formula  space group  theory  result
trigonal Pt2Hf3SSe9  P3m1, No. 156  vdW-DF2  hole effective mass mh* harmonically averaged over directions 1.149 m_0
tetragonal ScAgSe2  I-42d, No. 122  DFT (PBEsol)  hole effective mass mh* harmonically averaged over directions 1.143 m_0; Hill shear modulus 6.66 GPa; VRH Young's modulus 19.22 GPa; c11 60.16 GPa; c12 49.62 GPa